Ti3Ru4Al in No. 47
functional: DFT (LDA)
computed E_gap: 0.0 eV

Ga4TeSeS2 in No. 6, two-dimensional structure, thickness of 2 layers
functional: r²SCAN+D3(BJ)
energy of cleavage: 0.3 J m-2

BaAg2GeSe4 in No. 23, Bi_Se defect, 1/16 substitution
functional: DFT-HSE06
computed largest energy gap near the Fermi level: 0.744 eV
computed HOMO-LUMO gap: 0.000 eV
experiment: undoped BaAg2GeSe4 (orthorhombic, I222): band gap = 1.57 eV

MgHg3SeTe3 in No. 25
functional: GAM
compression modulus: 29 GPa

CaHSBr in No. 186, Se_Br defect, 1/18 substitution
functional: DFT-HSE06
computed largest energy gap near the Fermi level: 3.112 eV
computed HOMO-LUMO gap: 1.817 eV
net spin magnetization integrated over the cell: 1 Bohr magnetons

Au2SnBi in Pmmn, (100) surface, 11.0 Å film
functional: DFT-PBEsol
work function: 4.4 eV

Nb2ZrVB3 in No. 8
functional: DFT-r2SCAN
computed E_gap: 0.0 eV

Sc3Ir2In3, (10-10) film, about 13 Å thick (on the ordered crystal's own axes), with Mg for the outermost Sc
functional: DFT-HSE06
computed E_gap: 0.0 eV

SrRhPdP2 (100) surface in No. 119, 6.2-Å-thick slab
functional: DFT-HSE06
computed E_gap: 0.0 eV

SrLa2S2F4 in No. 139, Hf_La defect, 1/10 substitution
functional: DFT-r2SCAN
substitution energy E_sub: 3.6 eV

Li4TeO5 in No. 2, N_O defect (site 5 of 5), 1/20 substitution
functional: r²SCAN+rVV10
substitution energy E_sub: 5.2 eV

β-tantalum heminitride, Na_Ta defect, 1/18 substitution
functional: rev-vdW-DF2
DOS within ~0.4 eV of EF: 0.322 states/eV per atom

Ge6AsNO8F6 in No. 146
functional: r²SCAN+rVV10
effective mass of electrons: 2.50 m_e

Fr3FeF6 in No. 225
functional: DFT-r2SCAN
remark: doubtful
effective mass of electrons: 7.52 m_e

L12 TiAl3 in Pm-3m, Ir substituting for Ti, 11.1% Ir
functional: OFR2
DOS within ~0.4 eV of EF: 0.499 states/eV per atom

Au2Ag in Fddd, In substituting for Ag, 1 in 8
functional: DFT-HSE06
substitution energy E_sub: -0.6 eV

LaAuOS in Cmme
functional: DD-RSH-CAM+SOC
computed largest energy gap near the Fermi level: 1.875 eV
computed HOMO-LUMO gap: 1.875 eV

CsFe2Se3 (110) surface in No. 63, 7.4-Å-thick slab
functional: PBEsol+DMFT
largest long-lived d-shell local moment in the paramagnetic state: 1.026 Bohr magnetons
maximum instantaneous local moment of a d shell: 2.053 Bohr magnetons
effective mass enhancement: 2.537

Co2NiAgAl4 in C2/m, Ir substituting for Co, 1 in 8
functional: MS1
DOS within ~0.4 eV of EF: 0.420 states/eV per atom

Ni2Cu (110) surface in No. 15, 10.7-Å-thick slab
functional: DFT-HSE06
remark: doubtful
work function: 4.1 eV

MgHfZrZn (110) surface in No. 99, 8.7-Å-thick slab
functional: DFT-HSE06
DOS within ~0.2 eV of EF: 0.625 states/eV per atom

Ti3TaAl4 in No. 12, neutral H_i defect, relative to the pure elements, supercell of 32 atoms
functional: MACE-MPA-0 (machine-learned potential)
energy of formation: 0.0 eV

Ni3Sn (001) surface in No. 59, 13.5-Å-thick slab
functional: DFT-PBEsol
work function: 4.7 eV

Hf2CN (100) surface in No. 129, 4.8-Å-thick slab
functional: DFT-HSE06
computed E_gap: 0.0 eV